DFT results

formula; space group; method; result
Mg1 Mn4 Pd15; No. 123; r²SCAN; "mean atoms-in-molecules (AIM) charge on Mg 1.62 e; mean atoms-in-molecules (AIM) charge on Mn 0.98 e; mean atoms-in-molecules (AIM) charge on Pd -0.37 e"
I6 Rb1 Ti1 Tl2; No. 1; r²SCAN+U+rVV10; "mean atoms-in-molecules (AIM) charge on Rb 0.82 e; mean atoms-in-molecules (AIM) charge on Tl 0.62 e; mean atoms-in-molecules (AIM) charge on Ti 1.67 e; mean atoms-in-molecules (AIM) charge on I -0.62 e"
Co1 Cs2 S2; No. 72; r²SCAN+rVV10; "mean atoms-in-molecules (AIM) charge on Cs 0.77 e; mean atoms-in-molecules (AIM) charge on Co 0.85 e; mean atoms-in-molecules (AIM) charge on S -1.20 e"
C2 Fe1 Nb4; No. 63; r²SCAN; "mean atoms-in-molecules (AIM) charge on Nb 1.23 e; mean atoms-in-molecules (AIM) charge on Fe -1.14 e; mean atoms-in-molecules (AIM) charge on C -1.89 e"
Fe1 Ga12 Sc4; No. 229; r²SCAN; "mean atoms-in-molecules (AIM) charge on Sc 1.46 e; mean atoms-in-molecules (AIM) charge on Fe -0.23 e; mean atoms-in-molecules (AIM) charge on Ga -0.47 e"
F5 Hg1 K2; No. 15; r²SCAN; "mean atoms-in-molecules (AIM) charge on K 0.91 e; mean atoms-in-molecules (AIM) charge on Hg 1.60 e; mean atoms-in-molecules (AIM) charge on F -0.68 e"
Ba8 Bi1 Br4 Sb3; No. 166; r²SCAN+rVV10; "mean atoms-in-molecules (AIM) charge on Ba 1.35 e; mean atoms-in-molecules (AIM) charge on Bi -1.79 e; mean atoms-in-molecules (AIM) charge on Sb -1.84 e; mean atoms-in-molecules (AIM) charge on Br -0.87 e"
Ru1 Sb2 U1; No. 129; r²SCAN; "mean atoms-in-molecules (AIM) charge on U 1.49 e; mean atoms-in-molecules (AIM) charge on Ru -0.69 e; mean atoms-in-molecules (AIM) charge on Sb -0.40 e"
B1 Y1; No. 166; r²SCAN+rVV10; "mean atoms-in-molecules (AIM) charge on Y 1.09 e; mean atoms-in-molecules (AIM) charge on B -1.09 e"
MgTaIrZn; F-43m; r²SCAN; "mean atoms-in-molecules (AIM) charge on Mg 1.61 e; mean atoms-in-molecules (AIM) charge on Ta 1.14 e; mean atoms-in-molecules (AIM) charge on Ir -2.42 e; mean atoms-in-molecules (AIM) charge on Zn -0.33 e"
Ac1 Ca2 Na1 S4; No. 10; r²SCAN+rVV10; "mean atoms-in-molecules (AIM) charge on Na 0.86 e; mean atoms-in-molecules (AIM) charge on Ca 1.52 e; mean atoms-in-molecules (AIM) charge on Ac 2.04 e; mean atoms-in-molecules (AIM) charge on S -1.49 e"
Co1 Fe2; No. 11; r²SCAN; "mean atoms-in-molecules (AIM) charge on Fe 0.07 e; mean atoms-in-molecules (AIM) charge on Co -0.13 e"
Ca2 Cd1 F8 Sr1; No. 47; r²SCAN; "mean atoms-in-molecules (AIM) charge on Sr 1.71 e; mean atoms-in-molecules (AIM) charge on Ca 1.70 e; mean atoms-in-molecules (AIM) charge on Cd 1.53 e; mean atoms-in-molecules (AIM) charge on F -0.83 e"
Cr1 W8; No. 139; r²SCAN; "mean atoms-in-molecules (AIM) charge on W -0.04 e; mean atoms-in-molecules (AIM) charge on Cr 0.36 e"
Al17 Fe4 Si6 Yb5; No. 123; r²SCAN; "mean atoms-in-molecules (AIM) charge on Yb 1.19 e; mean atoms-in-molecules (AIM) charge on Fe -2.13 e; mean atoms-in-molecules (AIM) charge on Si -0.98 e"
B1 Cu1 O2; No. 122; r²SCAN; "mean atoms-in-molecules (AIM) charge on Cu 0.69 e; mean atoms-in-molecules (AIM) charge on B 2.44 e; mean atoms-in-molecules (AIM) charge on O -1.57 e"